Calculated properties

At the AM05 level, orthorhombic AgCu₃Cs₄ (Pmm2) shows a ΔH_f of 0.36 eV atom⁻¹.

According to r2SCAN meta-GGA, monoclinic YHOSe (P2₁/m) has a ΔH_f of -2.20 eV atom⁻¹.

According to HSE06 hybrid DFT, cubic GaCuRhIr (F4̄3m) has a ΔH_f of -0.37 eV atom⁻¹.

According to DFT (PBEsol), K2NaOBr (P4/mmm) has a ΔH_f of -1.42 eV atom⁻¹.

According to PET-MAD-S 1.6 (machine-learned potential), Ta5NbAs2P4 (P1) has a ΔH_f of -0.90 eV atom⁻¹.

At the DFT-LDA level, cubic Zn₄SiGeO₈ (F4̄3m) (remark: doubtful: it includes the strain energy of another functional's geometry) shows a ΔH_f of -2.01 eV atom⁻¹.

At the TM level, Hf2CO (I41/amd) shows a ΔH_f of -1.87 eV atom⁻¹.

At the optB88-vdW level, rhombohedral Ga₂InBP₄ (R3m) (remark: doubtful: it includes the strain energy of another functional's geometry) shows a ΔH_f of -0.13 eV atom⁻¹.

According to AM05, orthorhombic HfSiC₂ (Pmc2₁) has a ΔH_f of -0.13 eV atom⁻¹.

At the SG4 level, monoclinic AlInSe₂ (C2/c) shows a ΔH_f of -0.61 eV atom⁻¹.

According to r2SCAN meta-GGA, rhombohedral Zn₂HgBeS₄ (R3m) has a ΔH_f of -0.79 eV atom⁻¹.

According to HSE06 hybrid DFT, monoclinic Sn₂WZrSe₈ (C2/m) has a ΔH_f of -0.57 eV atom⁻¹.